Simulation summary

| Formula | Case | Functional | Remark | Result |
|---|---|---|---|---|
| the aqueous cleavage of the Si-O bond of Si(OH)2F-OSiH3 (a cluster model of SiO2) by HF2⁻ with NH4⁺ | 3 further explicit waters, etchant at 1 mol/L, its parts already together, associative path | ωB97M-V/SMD//B3LYP-D4 | this method missed its lab check | free energy of activation ΔG$_{act}$ (25 °C, max. rise from reactants or any prior minimum) 41.2 kJ/mol; log10(k$_{Eyring}$/s⁻¹) per bond at 25 °C with 1 mol/L pre-associated etchant 5.6 |
| F⁻-mediated splitting of Si(NH$_2$)$_3$-NHCH$_3$ (SiCN model cluster) at its Si–N bond under aqueous conditions | 3 additional explicit water molecules, 1 M etchant, associative mechanism | ωB97M-V/SMD//B3LYP-D4 | this method missed its lab check; ωB97M-V's Si-N barriers are far below those from measured etch rates | free energy of activation ΔG$_{act}$ (25 °C, max. rise from reactants or any prior minimum) 73.7 kJ/mol; log10 of the Eyring rate constant per bond (s⁻¹) at 25 °C and 1 M etchant -0.1; log_10 of the per-bond second-order Eyring rate constant (M⁻¹ s⁻¹) at 25 °C in the dilute limit -0.1 |
| aqueous reaction Si(OH)3-NHSi(OH)3 + F⁻ (Si–N cleavage, SiN_x cluster model) | 1 M etchant, 3 more waters treated explicitly, associative channel | r2SCAN-D4/SMD//B3LYP-D4 | this method missed its lab check; ωB97M-V's Si-N barriers are far below those from measured etch rates | free energy of activation ΔG$_{act}$ (25 °C, max. rise from reactants or any prior minimum) 36.9 kJ/mol; log10 of the Eyring rate constant per bond (s⁻¹) at 25 °C and 1 M etchant 6.3 |
| aqueous cleavage of the Al-F bond of [AlF(H2O)4-F]⁺ by F⁻ | extra explicit waters: 3, etchant: 1 M, path: new group binds to the metal first | ωB97M-V/C-PCM//B3LYP-D4 | this method missed its lab check; ωB97M-V's barriers on metals are below measured ones | free energy of activation ΔG$_{act}$ (25 °C, max. rise from reactants or any prior minimum) 70.9 kJ/mol; log10 of the Eyring rate constant per bond (s⁻¹) at 25 °C and 1 M etchant 0.4 |
| H$_3$O⁺-assisted hydrolysis of Si(OSiH$_3$)$_2$(OH)–OSiH$_3$ (a cluster mimicking SiO$_2$) at the Si–O bond in water | 3 additional explicit water molecules, 1 M etchant, associative mechanism | LC-ωPBE-D3(BJ)/SMD//B3LYP-D4 | this method missed its lab check; probably too high, as the hydronium must stay beside the bond | free energy of activation ΔG$_{act}$ (25 °C, max. rise from reactants or any prior minimum) 90.6 kJ/mol; log10 of the Eyring rate constant per bond (s⁻¹) at 25 °C and 1 M etchant -3.1 |
| the aqueous cleavage of the Si-H bond of Si(GeH3)(SiH3)2-H (a cluster model of SiGe) by HF | 3 further explicit waters, etchant at 1 mol/L, associative path | ωB97M-V/C-PCM//B3LYP-D4 | this method missed its lab check | free energy of activation ΔG$_{act}$ (25 °C, max. rise from reactants or any prior minimum) 103.1 kJ/mol; log10 of the Eyring rate constant per bond (s⁻¹) at 25 °C and 1 M etchant -5.3 |
| aqueous cleavage of the Si-O bond of Si(OSi(OH)3)(OH)2-OSi(OH)3 (a cluster model of SiO2) by water | neat H₂O, 3 added explicit H₂O, associative route other than the lowest-lying one located | PBE0-D3(BJ)/SMD//B3LYP-D4 | this method missed its lab check | free energy of activation ΔG$_{act}$ (25 °C, max. rise from reactants or any prior minimum) 87.1 kJ/mol |
| the aqueous cleavage of the Si-O bond of Si(OPO(OH)2)(OSiH3)2-OSiH3 (a cluster model of SiO2) by F⁻ | 3 further explicit waters, etchant at 1 mol/L, associative path | LC-ωPBE-D3(BJ)/SMD//B3LYP-D4 | this method missed its lab check | free energy of activation ΔG$_{act}$ (25 °C, max. rise from reactants or any prior minimum) 26.7 kJ/mol; log10 of the Eyring rate constant per bond (s⁻¹) at 25 °C and 1 M etchant 8.1 |
| the aqueous cleavage of the Si-F bond of Si(OSiH3)(OH)2-F (a cluster model of fluorinated SiO2) by acid hydrolysis with H3O⁺ | 3 further explicit waters, etchant at 1 mol/L, an alternative to the lowest path found, associative path | ωB97M-V/SMD//B3LYP-D4 | this method missed its lab check; probably too high, as the hydronium must stay beside the bond | free energy of activation ΔG$_{act}$ (25 °C, max. rise from reactants or any prior minimum) 103.5 kJ/mol |
| attack of aqueous HF on native silicon oxide (modeled by the Si(OSiH$_3$)$_3$-H cluster) with rupture of the Si–H bond | 3 additional explicit water molecules, 1 M etchant, associative mechanism | DLPNO-CCSD(T)/CBS//B3LYP-D4 plus ωB97M-V/SMD solvation | this method missed its lab check | free energy of activation ΔG$_{act}$ (25 °C, max. rise from reactants or any prior minimum) 95.3 kJ/mol; log10 of the Eyring rate constant per bond (s⁻¹) at 25 °C and 1 M etchant -3.9 |
| the aqueous oxidation of the Ge-H bond of Ge(SiH3)2F-H (a cluster model of SiGe) by peracetic acid | 3 further explicit waters, etchant at 1 mol/L, multistep oxidation | LC-ωPBE-D3(BJ)/SMD//B3LYP-D4 | this method missed its lab check; B3LYP-D4 and ωB97M-V disagree, so the saddle may be misplaced; ωB97M-V's barriers for Ge and SiGe are far above those from measured etch rates | free energy of activation ΔG$_{act}$ (25 °C, max. rise from reactants or any prior minimum) 148.8 kJ/mol; log10 of the Eyring rate constant per bond (s⁻¹) at 25 °C and 1 M etchant -13.3 |
| the aqueous cleavage of the Si-Ge bond of SiH(GeH3)(OH)-GeH3 (a cluster model of SiGe) by water | 3 further explicit waters, in pure water, direct path with no adduct | ωB97M-V/SMD//B3LYP-D4 | this method missed its lab check; ωB97M-V's barriers for Ge and SiGe are far above those from measured etch rates | free energy of activation ΔG$_{act}$ (25 °C, max. rise from reactants or any prior minimum) 83.0 kJ/mol; log10 k (Eyring, per bond, k in s⁻¹, 25 °C, pure water) -1.7 |